Computed values

With DFT (PBEsol), we obtain for Ba2PbGeF12 in C2/m a harmonic mean of the directional hole effective masses of 3.284 m0.
Calculations on a two-dimensional (2D) nanosheet of ordered W0.5Mo0.5Se2 (biaxial in-plane strain ε = -0.8%) with DFT (PBE) yield a harmonic mean of the directional hole effective masses of 0.548 m0, an elastic strain energy of 2.024 meV per atom and a mean in-plane 2D stress (positive = tensile) of -1.139 N/m.
Calculations on ordered Ge1.5Si1.5N4 in C2, No. 5 (+2.4% biaxial strain in (010), no Poisson relaxation) with DFT (PBE) (remark: doubtful) yield a harmonic mean of the directional hole effective masses of 1.429 m0.
With DFT (PBE), we obtain for ordered Sn0.25Ge0.5Si0.25O2 in Pmmm, No. 47 a harmonic mean of the directional hole effective masses of 1.415 m0, a GH of 118.8 GPa, a Young's modulus E in the Hill approximation of 299.8 GPa, a Poisson's ratio (Voigt–Reuss–Hill average) of 0.261 and a longitudinal sound velocity vl (polycrystalline) of 7.972 km/s.
With DFT (PBE), we obtain for MgSe3Zn2 in P3m1, No. 156 a harmonic mean of the directional hole effective masses of 0.281 m0, a GH of 22.11 GPa, a Young's modulus E in the Hill approximation of 58.08 GPa, a single-crystal elastic constant C11 of 87.20 GPa and a single-crystal elastic constant C12 of 36.37 GPa.
Calculations on BiSbS3 in C2 (+2% biaxial strain in the (001) plane) with r²SCAN+D4 yield a harmonic mean of the directional hole effective masses of 0.914 m0, an elastic strain energy of 2.248 meV per atom and an average in-plane stress (tensile positive) of 0.671 GPa.
With DFT (r2SCAN), we obtain for Al4As6GaIn in C222, No. 21 (+1.2% (001) biaxial strain) a harmonic mean of the directional hole effective masses of 0.224 m0, an elastic strain energy of 2.303 meV per atom and an average in-plane stress (tensile positive) of 1.293 GPa.
Calculations on brannerite-type O6V2Zn with DFT (PBEsol) yield a harmonic mean of the directional hole effective masses of 1.208 m0.
Calculations on LiO2P in P3m1, No. 156 with PBE+rVV10L yield a harmonic mean of the directional hole effective masses of 0.509 m0.
With DFT (PBE), we obtain for Bi2CaO6Sn in R-3, No. 148 (+0.75% (0001) biaxial strain) (remark: doubtful) a harmonic mean of the directional hole effective masses of 4.489 m0.
Calculations on AgAlCl4 in P-42c, No. 112 with DFT (PBE) yield a harmonic mean of the directional hole effective masses of 1.753 m0, a GH of 1.92 GPa, a Young's modulus E in the Hill approximation of 5.35 GPa, a single-crystal elastic constant C11 of 10.44 GPa and a single-crystal elastic constant C12 of 5.13 GPa.
With AM05, we obtain for monoclinic O2Zr (+2.25% (001) biaxial strain) (remark: doubtful) a harmonic mean of the directional hole effective masses of 2.381 m0.